DFT results

According to HSE06, B2 RuV(110) surface (space group Pm3̄m) (thickness t = 16.8 Å) has a calculated bandgap energy of 0.00 eV. Experimentally, bulk RuV (CsCl type, Pm-3m) has a band gap of 0 eV (a metal, no gap). According to PBEsol, a neutral As-on-Ge antisite (As_Ge) (site 3 of 3) in AsGe₃La₂Pd₄ (space group P4mm) (periodic cell with 30 atoms) has an electronic density of states near the Fermi level (within about 0.4 eV) of 0.502 states/eV per atom.